{"compound": "amorphous oxide of In and Zn in the atomic ratio 2:1", "system": "O atom (bonded to 3 In and 1 Zn at 2.10 to 2.19 Å), melt-quench model no. 3, without defects", "method": "LAK on r2SCAN geometries", "remark": "such values missed their lab check; a learned potential made the glass", "quadrupole coupling C_Q of ¹⁷O [MHz]": 3.16}
{"compound": "gaseous NbCl5(NCMe)", "system": "name: (acetonitrile)pentachloroniobium", "method": "binary-encounter-Bethe (BEB) theory on G0W0 levels//ωB97X-D3(BJ)", "remark": "not checked against measurements", "electron-impact ionization rate coefficient (Maxwellian electrons, kT = 2 eV) [m³/s]": 6.7e-16, "electron-impact ionization rate coefficient (Maxwellian electrons, kT = 3 eV) [m³/s]": 6e-15, "electron-impact ionization rate coefficient (Maxwellian electrons, kT = 5 eV) [m³/s]": 4.1e-14, "electron-impact ionization rate coefficient (Maxwellian electrons, kT = 10 eV) [m³/s]": 2.1e-13}
{"compound": "polar o-phase (Pca21) Hf₀.₅Zr₀.₅O₂ (100) film with 6 layers of metal ions and vacuum on both sides", "system": "[001] polar axis, layer-by-layer Hf/Zr ordering, biaxial strain ε = +3%, adsorbate-free", "method": "LDA on r2SCAN+rVV10 geometries", "remark": "not checked against measurements; it may have no barrier to the lower form; only metastable", "vacuum level at the polarization's positive face minus that at its negative face [eV]": -0.43}
{"compound": "aluminum nitride (AlN)", "system": "beryllium-sulfur pair (BeAl–SN), lowest formation energy configuration for each q", "method": "DD-r2SCAN", "remark": "not checked against measurements", "relaxation volume (charge 0) [Å³]": 6.9, "slope of the formation energy with tensile biaxial strain in the (001) plane (charge 0) [meV/%]": -148, "slope of the formation energy with tensile strain under uniaxial stress along [100] (charge 0, minimum over orientations) [meV/%]": -61, "slope of the formation energy with tensile strain under uniaxial stress along [100] (charge 0, maximum over orientations) [meV/%]": -35}
{"compound": "H_i near the HfO₂/GaAs(110) interface", "system": "0.2 Å into the GaAs from interface 2, the lower (110) face of GaAs against HfO2, bonded to 1 O at charge +1, bonded to 2 Hf at charge -1", "method": "HSE06", "remark": "one site in one model; shallow levels aren't counted; its depth differs with its charge", "stable charge with the Fermi level at the VBM of GaAs [e]": 1, "stable charge with the Fermi level at the CBM of GaAs [e]": -1}
{"compound": "low-cristobalite SiO₂(101) with 4.9 single silanol groups per square nanometre", "system": "reaction O-Ta(NMe2)4* + NH3 → O-Ta(NH2)(NMe2)3* + HNMe2 (co-reactant's ligand exchange; following O-H* + Ta(NMe2)5 → O-Ta(NMe2)4* + HNMe2; the grafted Ta is bonded to one O of the surface), lateral cell area of 1.63 nm²", "method": "RPBE//r2SCAN+rVV10", "remark": "not checked against measurements", "adsorption energy before reaction (negative if bound) [eV]": 0.06, "reaction energy (from the separated reactants to the separated products) [eV]": -0.30, "reaction energy (from the separated reactants to the separated products, at the best site found) [eV]": -0.63, "reaction energy (from the separated reactants to the adsorbed products, before desorption) [eV]": 0.13, "desorption energy of the gaseous product [eV]": -0.43}
{"compound": "α-phase Ga₂O₃ (space group R-3c) with 6.25% of the Ga atoms replaced by Nb (2.6×10²¹ cm⁻³)", "system": "periodic dopants in charge state q = 0, undoped lattice parameters from r2SCAN, w/o SOC", "method": "LAK on r2SCAN geometries", "remark": "not checked against measurements", "magnetic moment per dopant [μB]": 2, "magnetic moment on Nb [μB]": 1.52, "magnetic moment on Nb's neighbors [μB]": 0.07}
{"compound": "BP", "space_group": "F4̄3m, #216", "system": "Mn_B at the B core of the 30° Shockley partial dislocation, Burgers vector 1/6⟨112⟩, line along ⟨110⟩, glide plane (111), core structure: glide set, with its core atoms paired along the line, one defect per 12.8 Å of line", "method": "HSE06 on r2SCAN geometries", "remark": "not checked against measurements", "most stable charge state (at the core, Fermi level at mid-gap) [e]": 0.00, "most stable charge state (in the bulk, Fermi level at mid-gap) [e]": -1, "transition level above the bulk valence band (+1/0, at the core) [eV]": 0.68, "transition level above the bulk valence band (+2/0, in the bulk) [eV]": 0.05, "transition level above the bulk valence band (0/-1, in the bulk) [eV]": 0.93}
{"compound": "rutile TiO₂", "space_group": "P4₂/mnm, #136", "system": "nickel at the titanium position (NiTi), charge +1, spin 1/2, about C1 symmetry, nucleus: Ti with 6 O at 1.82 to 2.24 Å, 2.24 Å from the atom with the most spin", "method": "HSE06", "remark": "hardly checked against measurements for such a metal; this charge is never the stable one; the ground state is unsure", "principal ⁴⁷Ti hyperfine value (smallest in size) [MHz]": 1.88, "principal ⁴⁷Ti hyperfine value (middle in size) [MHz]": 2.09, "principal ⁴⁷Ti hyperfine value (largest in size) [MHz]": 2.12, "core-polarization part of the isotropic ⁴⁷Ti hyperfine coupling [MHz]": -0.67}
{"compound": "Ti substituting for Al at the coincidence interface of Al3Sc(111) with Ti-terminated TiN(111)", "system": "1 solute per 0.87 nm², 1:4 surface unit cell match, twist angle 0°, TiN strain -3.4% and -3.4%", "method": "RPBE", "remark": "not checked against measurements; an idealized interface, with no sites tried inside the TiN", "segregation energy from a substitutional site in bulk Al3Sc (negative if bound) (most stable site) [eV]": 0.00}
{"compound": "bare bixbyite In2O3(111)", "system": "surface In atom (bonded to 5 O, and to F of the adsorbate; 1.0 Å below the adsorbate-free surface's top heavy atom; one of 4 alike) beside reacted NF3 (split into NO (with O from the slab, on O) and 3 × F (on In)), coverage 0.56 per nm²", "method": "r2SCAN ΔSCF on r2SCAN+rVV10 geometries", "remark": "its lab check passed, but had no case like this; other products may be lower", "core-level In 3d5/2 binding-energy shift (relative to the substrate's own line) [eV]": 0.35, "initial-state part of the In 3d5/2 shift (relative to the substrate's own line) [eV]": 0.15, "final-state (screening) part of the In 3d5/2 shift (relative to the substrate's own line) [eV]": 0.20}
{"compound": "amorphous LaAlO₃ network", "system": "one Ne atom, at the minimum-energy site of one simulation cell, centre 2.5 Å from the closest atom of the guest-free glass, closest contact Ne···O = 2.64 Å", "method": "PBE0-D3(BJ) on r2SCAN+rVV10 geometries", "remark": "not checked against measurements; a learned potential made the glass; a structure isn't fully relaxed; a lower site may be missing", "solution energy (from the free gas, negative if bound) [eV]": 0.49}
{"compound": "bare Ge(100) slab with p(2×2) dimer buckling", "system": "N atom (in C6H18N3Sn; bonded to 2 C and Sn, and to Ge of the surface; one of 2 alike) of reacted Sn(NMe2)4 (split into C6H18N3Sn (on Ge) and C2H6N (on Ge)), coverage 0.78 × 10¹⁴ cm⁻²", "method": "r2SCAN ΔSCF on r2SCAN+rVV10 geometries", "remark": "not checked against measurements; other products may be lower", "core-level N 1s binding-energy shift (relative to N bonded to 2 C and Sn in gaseous Sn(NMe2)4) [eV]": 0.23, "initial-state part of the N 1s shift (relative to N bonded to 2 C and Sn in gaseous Sn(NMe2)4) [eV]": 2.22, "final-state (screening) part of the N 1s shift (relative to N bonded to 2 C and Sn in gaseous Sn(NMe2)4) [eV]": -1.99}
{"compound": "h-BN", "system": "magnesium-oxygen pair (MgB–ON), expt. lattice, Q = -1, spin state S = 1/2, point symmetry ≈ Cs", "method": "HSE06", "net spin on all the B atoms [electrons]": 0.61, "net spin on all the Mg atoms [electrons]": 0.17, "net spin on all the N atoms [electrons]": 0.18, "net spin on all the O atoms [electrons]": 0.04}
{"compound": "SiO₂/Al₀.₂₅Ga₀.₇₅N stack with interfaces on the polar Al₀.₂₅Ga₀.₇₅N faces", "system": "Al atom (bonded to 1 H at 1.73 Å and 4 N at 1.93 to 1.97 Å; bonded to the added H; 4.0 Å into the Al0.25Ga0.75N from the interface at the N face (000-1) of Al0.25Ga0.75N) at interstitial H (charge -1; 4.5 Å into the Al0.25Ga0.75N from the interface at the N face (000-1) of Al0.25Ga0.75N) in a stack", "method": "HSE06 ΔSCF", "remark": "atoms' shifts narrowly missed their lab check; one small model of the interface; the frozen core made Al's shifts 12% off in test molecules", "core-level Al 2p binding-energy shift (relative to the same atom without the defect) [eV]": -0.70}
{"compound": "oxygen vacancy near the interface of a HfO₂/SiO₂ bilayer on (001)-oriented Si₀.₇₅Ge₀.₂₅ strained to the lattice parameter of Si", "system": "2.6 Å into the amorphous SiO2 from interface 1, the upper (001) face of Si0.75Ge0.25 against SiO2, total charge 0, reaction: among the atoms of Si-Si + H2O, a step that breaks Si-H and O-H and forms Si-H and O-H", "method": "HSE06 + transition-state theory with a kT/h prefactor", "remark": "one path at one site in one model; a more direct path may be much lower; not checked against measurements", "log10 of the zero-point-corrected forward rate per second (at 125 °C)": -25.0, "log10 of the zero-point-corrected forward rate per second (at 400 °C)": -9.3, "log10 of the zero-point-corrected reverse rate per second (at 125 °C)": -25.1, "log10 of the zero-point-corrected reverse rate per second (at 400 °C)": -9.4}
{"compound": "polar Pca2₁ ZrO₂ with cation-site fractions of 9.38% La and 9.38% V", "system": "unstressed, one Zr₂₆La₃V₃O₆₄ special quasi-random structure, single-domain, long axis labelled 1, positive 3 along the polarization relative to the fluorite parent phase", "method": "LDA", "remark": "not checked against measurements", "piezoelectric constant e33 [C/m²]": -1.61, "piezoelectric constant e31 [C/m²]": -2.89, "piezoelectric constant e32 [C/m²]": -2.39, "piezoelectric constant e15 [C/m²]": -0.45, "piezoelectric constant e24 [C/m²]": 1.01}
{"compound": "gaseous TaO2", "system": "name: tantalum dioxide", "method": "binary-encounter-Bethe (BEB) theory on G0W0 levels//ωB97X-D3(BJ)", "remark": "not checked against measurements", "peak total electron-impact ionization cross section [Å²]": 8.41, "electron energy at the peak of the ionization cross section [eV]": 80}
{"compound": "clean (100) surface of TiN", "system": "adsorbed product of the step Ti(OiPr)4 → Ti(OiPr)3* + OiPr*, coverage 0.86 × 10¹⁴ cm⁻²", "method": "r2SCAN on r2SCAN+rVV10 geometries", "remark": "not fully relaxed in its magnetic state; the product may have lower forms", "work function with the adsorbate [eV]": 2.00}
{"compound": "gas-phase proton-transfer reaction Hf(CH₃O)₂(NH₂)₂ + NH₃ → Hf(CH₃O)(NH₂)₃ + CH₃OH", "method": "ωB97X-D3(BJ)", "reaction entropy at 298 K and 1 bar [J/(mol K)]": 7.0, "zero-point contribution to the reaction enthalpy [kJ/mol]": 0.6}
{"compound": "amorphous Al2O3 with 7.2 OH per nm²", "system": "C atom (bonded to 3 H and N; one of 4 alike) of intact adsorbed SiMe2(NMe2)2, coverage 0.90 per nm²", "method": "HSE06 ΔSCF on r2SCAN+rVV10 geometries", "remark": "not checked against measurements; one small patch, and a learned potential made the glass; the surface is metastable, as it has a lower form", "core-level C 1s binding-energy shift (relative to C bonded to 3 H and N in gaseous SiMe2(NMe2)2) [eV]": 0.24}
{"compound": "reaction Rh(Me-amd)(CO)2* → Rh(Me-amd)(CO)* + CO* on Rh(111) precovered with 5.1 C2H5 per nm²", "system": "1.57 nm² cell, Me-amd: N,N'-dimethylacetamidinate", "method": "RPBE//rev-vdW-DF2", "remark": "any barrier to entering the layer is left out", "energy of the transition state relative to the gas-phase reactant [eV]": 1.81}
{"compound": "wurtzite GaN with 16.7% Zn and 16.7% Zr on the cation sublattice", "system": "(0001)-oriented film at 0% biaxial strain, single Ga₃₂Zn₈Zr₈N₄₈ special quasirandom structure, lowest unconstrained polarization-switching path found for 48 formula units", "method": "r2SCAN+rVV10", "remark": "not checked against measurements", "switching barrier [meV per formula unit]": 88.1}
{"compound": "reaction Sc(Me-amd)2* → Sc(Me-amd)* + Me-amd* on Sc/Si-terminated ScSi(010) (axes c < a < b)", "system": "Me-amd: N,N'-dimethylacetamidinate", "method": "harmonic transition-state theory on r2SCAN+rVV10//rev-vdW-DF2", "remark": "the same calculation in rev-vdW-DF2 missed its lab check on barriers; the saddle has no imaginary mode on a rigid slab; the barrier may be too low, as DFT didn't follow the whole path; the saddle is mainly another motion than the bond's breaking", "log10 of the forward rate constant in s⁻¹ (200 °C)": -17.5, "log10 of the forward rate constant in s⁻¹ (300 °C)": -12.3, "log10 of the forward rate constant in s⁻¹ (400 °C)": -8.6, "log10 of the backward rate constant in s⁻¹ (300 °C, per site at unit coverages)": -2.7}
{"compound": "hafnium silicide (HfSi₂)", "space_group": "Cmcm, #63", "system": "nitrogen-vacancy pair (Nᵢ–V_Si), Si vacancy (4c, nearest neighbour Si at 2.39 Å)", "method": "RPBE", "remark": "not checked against measurements", "formation energy relative to that of N's most stable site (extreme Hf-rich limit, where a native defect costs no energy) [eV]": 0.00, "formation energy relative to that of N's most stable site (extreme Si-rich limit, where a native defect costs no energy) [eV]": 1.28, "formation energy relative to that of N's most stable site (chemical potentials midway between their two extremes) [eV]": 0.00}
{"compound": "LaF₃(0001) slab", "system": "ligand transfer F* + B(NMe2)3 → NMe2* + BF(NMe2)2, which hands NMe2 to a top La atom (originally bonded to 9 F), A = 1.33 nm² per surface cell", "method": "ωB97M-V//r2SCAN+rVV10", "remark": "not checked against measurements", "adsorption energy before reaction (negative if bound) [eV]": -0.87}
{"compound": "non-crystalline HfO₂ carrying 6.7 OH per nm² of surface", "system": "surface O atom (bonded to 2 H and Hf; donating an H bond to O; 3.0 Å below the adsorbate-free surface's top heavy atom) beside reacted SiBr4 (split into Br3Si (on O) and Br (on Hf)), coverage 0.84 × 10¹⁴ cm⁻²", "method": "r2SCAN on r2SCAN+rVV10 geometries", "remark": "one small patch, and a learned potential made the glass; other products may be lower", "Bader charge of O (ground state) [e]": -1.34, "Bader charge of O (with the core hole, counting its charge) [e]": -1.05}
{"compound": "reaction Ni(CH2CHCH2)(Cp)* → Ni(CH2CHCH2)* + (Cp)* on Ni-terminated δ-Ni2Si(100) (axes b < a < c) precovered with 22.9 Ni per nm²", "system": "lateral cell area: 1.05 nm²", "method": "harmonic transition-state theory on r2SCAN+rVV10//rev-vdW-DF2", "remark": "the same calculation in rev-vdW-DF2 missed its lab check on clean surfaces' barriers; may include the slab's own magnetism; the program warned about an electronic state; may be too fast, as any rise to the separated fragments isn't counted", "log10 of the reaction probability per collision from the gas (300 °C)": 0.0}
{"compound": "oxygen vacancy near the a-La₂O₃/a-HfO₂ interface", "system": "3-coordinated site (all Hf) in amorphous HfO₂, 5.4 Å away from interface 1", "method": "HISS", "remark": "one site in one model; the carrier is trapped on other atoms nearby; not converged with the cell's size; the same calculation in HSE06 missed its lab check", "effective correlation energy U (charge 0) [eV]": 0.98}
{"compound": "the reaction Zr(CH3CH(CH2)CH3)CpCl2* + H* → ZrCpCl2* + CH3CH(CH3)CH3* on Al-terminated D023-ZrAl3(110)", "method": "optB88-vdW//rev-vdW-DF2", "remark": "this method puts whole depositions too far uphill", "reaction energy (each species adsorbed separately) [eV]": -1.00}
{"compound": "amorphous oxide of In and Ga in the atomic ratio 1:2", "system": "Ga atom (bonded to 4 O at 1.82 to 1.88 Å) (the lower in coupling of 2 such), melt-quench model no. 8, without defects", "method": "r2SCAN with semicore states", "remark": "such values missed their lab check; a learned potential made the glass", "quadrupole coupling C_Q of ⁷¹Ga [MHz]": 13.7}
{"compound": "the aqueous cleavage of the Si-O bond of Si(OH)2F-OSi(OH)3 (a cluster model of SiO2) by HF2⁻ with NH4⁺", "system": "3 further explicit waters, etchant at 1 mol/L, its parts already together, associative path", "method": "PBE0-D3(BJ)/SMD//B3LYP-D4", "remark": "this method missed its lab check", "Gibbs energy of the reactant complex relative to the separated reactants (25 °C) [kJ/mol]": -2.9}